crystal  space group  functional  result
C₁₀H₅IO₃  P1̄  r2SCAN+rVV10  E(VB) − E(VB−1) 0.35 eV
Ca₂AlTiSi₂O₉F  P1̄  r2SCAN  Bader partial charge averaged over Ca sites 1.64 e; Bader partial charge averaged over Al sites 2.62 e; Bader partial charge averaged over Ti sites 2.40 e; Bader partial charge averaged over Si sites 3.31 e; Bader partial charge averaged over O sites -1.56 e; Bader partial charge averaged over F sites -0.91 e
Sr₂TaNiS₅  P2₁  r2SCAN  formation enthalpy -1.5 eV/atom
CaAg₂GaAl  Imm2  r2SCAN  V/N 21 Å³ per atom
Hf₃CN₂  P3̄m1  r2SCAN  ρ × λ (worst axis) 9.30 ×10⁻¹⁶ Ω m²
In₅Te  Cmmm  r2SCAN  DOS at the Fermi level 0.42 per eV per atom
Sr₃Sn₂  P4/mbm  r2SCAN  4d-projected local density of states at the Fermi level per eV per strontium atom 0.57; 5s-projected local density of states at the Fermi level per eV per tin atom 0.005; 5p-projected local density of states at the Fermi level per eV per tin atom 0.43
Mg₂ZnAl₉  P4/mmm  r2SCAN  L* value 95; CIELAB a* -1; CIELAB b* -1; CIELAB chroma 2
Rb₂Pr₂PaSe₆  C2/m  r2SCAN+rVV10  dNN(Pa–Se) 2.87 Å; dNN(Pr–Se) 2.98 Å; dNN(Rb–Se) 3.44 Å
Ag₂ScAsSe₄  Imma  r2SCAN  G-modulus 26.1 GPa; elastic modulus 69.7 GPa; transverse contraction ratio 0.34; mass density 6.23 g/cc; bulk modulus B 70.8 GPa; AU 0.07
C₁₄H₁₀ClN₃O₄  P1̄  r2SCAN+rVV10  calculated energy gap 1.5 eV
Li8PuO6  R-3  r2SCAN  electron DOS mass mde 4.9 m₀; conduction band effective density of states Nc at 300 K 2.7e+20 per cm³; energy separation to the next conduction band of the same spin 0.64 eV; energy distance to the bottom of the conduction band of opposite spin 1.10 eV; mh* 25 m₀; valence-band density-of-states effective mass 9.1 m₀
TiPdCu₂Zn  P2₁/m  r2SCAN  Bader partial charge averaged over Ti sites 1.42 e; Bader partial charge averaged over Pd sites -0.76 e; Bader partial charge averaged over Cu sites -0.33 e; Bader partial charge averaged over Zn sites 0.00 e
Pr₂Nb₂O₇Cl₂  C2/m  r2SCAN shifted to the HSE06 gap  static index of refraction (electronic only) 2.14; electronic dielectric constant 4.59; RI at 589 nm 2.20; static electronic birefringence 0.047; optical birefringence at 589 nm 0.061; νd 27
Sc₂AuS  Cmcm  r2SCAN  imaginary part of the interband dielectric function at 0.5 eV 78; imaginary part of the interband dielectric function at 0.75 eV 35; imaginary part of the interband dielectric function at 1 eV 20; imaginary part of the interband dielectric function at 1.25 eV 16; imaginary part of the interband dielectric function at 1.5 eV 13; imaginary part of the interband dielectric function at 2 eV 11
CaLa₃Ir₂  Ibam  r2SCAN  La 5d electron count per atom (filled states) 2.2; barycentre of the filled part of the La 5d band referenced to the Fermi energy -2.06 eV; La 4f electron count per atom (filled states) 0.2; barycentre of the filled part of the La 4f band referenced to the Fermi energy -2.21 eV; Ir 5d electron count per atom (filled states) 8.1; barycentre of the filled part of the Ir 5d band referenced to the Fermi energy -2.49 eV